{"formula": "Lu2NiZn", "sg": "Fm-3m", "xc": "PET-OMat-S (machine-learned potential)", "lowest zone-center optical phonon frequency (negative if imaginary) [cm⁻¹]": 71.90}
{"formula": "CaSc2O4", "sg": "Fd-3m", "xc": "DFT-PBEsol", "directionally averaged hole effective mass (harmonic mean) [mₑ]": 1.516, "shear modulus (VRH average) [GPa]": 50.77, "VRH Young's modulus [GPa]": 136.3, "elastic stiffness coefficient c11 [GPa]": 181.6, "elastic stiffness coefficient c12 [GPa]": 124.8, "elastic stiffness coefficient c44 [GPa]": 74.93}